When Al2SiSe [I-42d, tetragonal] is calculated with r2SCANh (remark: without LO-TO splitting), the top zone-centre optical mode is 480 cm^-1.

When SrLuCuS3 [Cmcm, orthorhombic] is calculated with HSE06 hybrid DFT, the theoretical minimum direct band gap is 2.48 eV.

We ran r2SCAN meta-GGA on a ScZr2Ga2(2 2 1) slab [P4/mbm, tetragonal] and found that its surface energy σ is 1.8 J m-2.